DFT results

| Compound | Symmetry | Case | Theory | Transition level above valence band (+4/+3) [eV] | Transition level below conduction band (+4/+3) [eV] | Transition level above valence band (+3/+1) [eV] | Transition level below conduction band (+3/+1) [eV] | Transition level above valence band (-1/-2) [eV] | Transition level below conduction band (-1/-2) [eV] |
|---|---|---|---|---|---|---|---|---|---|
| In6WO12 | R-3 | W vacancy defect | HSE06 hybrid DFT | 1.41 | 2.35 | 1.77 | 1.99 | 2.31 | 1.45 |